Computed values

Re_Hf in monoclinic hafnium(IV) oxide (space group P2₁/c) (M_tot = 1 μ_B at q = -4, M_tot = 0 μ_B at q = -5) was studied in HSE06 (remark: an unsure charge correction; the host also self-traps holes; such energies were too low in their lab check), where its vertical emission energy for radiative hole capture at charge state -5 equals 4.30 eV.